formula	space group	method	calculated smallest valence-to-conduction band separation at the same k-point [eV]
GePoO4	#88	HSE	4.47